First-principles data

We ran r²SCAN on C replacing N neighboring Y replacing Al in AlN (in the q = +3 charge state) (remark: such values missed their lab check; an unsure alignment) and found that its N 1s binding energy shift from the defect-free crystal in the initial-state approximation, for one atom 3.4 Å from the defect centre (lower value of 2 site types at this distance) is 1.20 eV, its N 1s BE shift vs. defect-free bulk in the initial-state approximation (single atom 3.4 Å from the defect centre, higher-valued of 2 environments at this distance) is 1.80 eV, its initial-state ΔBE(N 1s) vs. defect-free crystal (single atom at r = 3.5 Å from defect center) is 1.13 eV and its initial-state ΔBE(N 1s) vs. defect-free crystal (single atom at r = 4.7 Å from defect center) is 2.16 eV.